{"compound": "orthorhombic Na₂CoSi₂O₆", "space_group": "Fdd2", "method": "PBE+U", "formation energy from the elements [eV/atom]": -2.63}